Calculations on the neutral Hf self-interstitial (Hf(i)) in HfAgZn (space group P4/nmm) (24-atom cell) with optPBE-vdW yield a N(E) within ~0.4 eV of EF of 0.523 states/eV per atom.
With HSE06, we obtain for Fe2Al (space group I41/amd) a N(E) within ~0.4 eV of EF of 0.342 states/eV per atom, a spin polarisation of the electronic states near the Fermi level of -23.49 % and a maximum local spin moment of 2.966 μ_B.
With r2SCAN, we obtain for K replacing La (K(La)) in LaCo2BP (space group I4mm) (1 in 5) a N(E) within ~0.4 eV of EF of 0.518 states/eV per atom.
Calculations on Zr replacing vanadium (Zr(V)) (site 2 of 2) in V4InC2Sb (space group P-6m2) (1 in 16) with HSE12 yield a N(E) within ~0.4 eV of EF of 0.388 states/eV per atom.
With LDA, we obtain for Ta replacing Hf (Ta(Hf)) in HfVMn4 (space group F-43m) (1 in 4) a N(E) within ~0.4 eV of EF of 1.516 states/eV per atom.
With r2SCAN+D3(BJ), we obtain for P replacing C (P(C)) in MgTi2C (space group R3m) (1 in 7) a N(E) within ~0.4 eV of EF of 0.664 states/eV per atom.
With LAK, we obtain for a neutral Si-on-Zr antisite defect (Si(Zr)) in Zr2Al2Si2C5 (space group R-3m) (33-atom cell) a N(E) within ~0.4 eV of EF of 0.141 states/eV per atom.
Calculations on Zr replacing Y (Zr(Y)) in LaYRu2Si2 (space group P4mm) (1 in 4) with HSE06 yield a N(E) within ~0.4 eV of EF of 0.469 states/eV per atom.